Computed values

MoSeS (P-3m1), vanadium atom occupying a molybdenum lattice site / the study of a defect in HSE06 (with r²SCAN+rVV10's lattice and size correction) / defect's donor level by HSE06, below the conduction-band bottom: 1.21 eV / defect's acceptor level by HSE06, above the valence-band top: 0.29 eV / defect's deepest level by HSE06, from the nearer band edge: 0.29 eV
Bi$_5$SnPt$_3$ (P2/m), (013) surface / DFT-r2SCAN (remark: on (013), C next to Pt, O to Bi and Sn) / barrier to splitting adsorbed CO2 in r2SCAN: 1.01 eV / barrier to splitting gaseous CO2 in r2SCAN: 0.92 eV / energy of CO2's fragments side by side in r2SCAN: 0.59 eV / transition-state energy for splitting CO2 in r2SCAN: 0.91 eV
Zr2Zn3Ga3 (Pmmm), (001) surface / DFT-r2SCAN / surface energy: 1.57 J/m²
CrBiO$_3$ (Pnma) / r²SCAN+U / bulk modulus: 191 GPa